Simulation summary

interstitial O atom in the vicinity of the a-ZrO2/a-Al2O3 interface, 5.3 Å into the amorphous ZrO2 from interface 1, bonded to 1 O + 2 Zr at charge +2, bonded to 3 Zr at charge -2
functional: HSE06
remark: one site in one model; shallow levels aren't counted; the defect moves or rebonds away from this site; its depth differs with its charge
q(EF = E_VBM), a-ZrO2: 2 e
defect charge state with the Fermi level at the conduction band edge of amorphous ZrO2: -2 e